MgZn$_5$O$_6$ (space group #157)
functional: r2SCAN
volume: 12 Å³/atom

MgLaZnIn (space group #216)
functional: PBEsol
volume: 24 Å³/atom